Computed values

With mBEEF, we obtain for NbRuIrMo (Pmmm) (on the lattice of NbRuIrCo) a calculated band gap of 0.00 eV.

Calculations on CsBr (P6_3/mmc) with LDA (VWN) yield a calculated band gap of 3.66 eV. In the lab, CsBr (CsCl type, Pm-3m) shows a band gap of 7.3 eV (mostly low-temperature values).

Calculations on Zr2N (P4_2/mnm) (on the lattice of Ti2N) with HISS yield a calculated band gap of 0.00 eV.

With DFT-r2SCAN, we obtain for LaAgO3 (R-3c) (on the lattice of LaCuO3) a calculated band gap of 0.00 eV.

With DFT-r2SCAN, we obtain for Zr6RhSn (Pm-3) a calculated band gap of 0.00 eV.

With optB86b-vdW, we obtain for Rh5Co (P4/mmm) a calculated band gap of 0.00 eV.

Calculations on Ti3Te4S2 (P1) with HSE06+D3(BJ) yield a calculated band gap of 0.00 eV.

With DFT-HSE06, we obtain for PbCdZn6Se8 (P-42m) a calculated band gap of 1.00 eV.

With B1WC, we obtain for wurtz-stannite Ag2ZnSiS4 (-2% biaxial strain in the (001) plane) a calculated band gap of 2.48 eV. Experimentally, unstrained Ag2ZnSiS4 (Pc) has an optical gap of 3.28 eV.

With MN15-L, we obtain for Sc2ZrN3 (Immm) (-1% uniaxial strain along [010]) a calculated band gap of 0.00 eV.

Calculations on Al2Ga2TeSe2S (Pm) with HISS+SOC yield a calculated band gap of 2.01 eV.

With DFT-PBEsol, we obtain for Ga2Al3P2Sb3 (R3m) (at 3 GPa) a calculated band gap of 0.41 eV.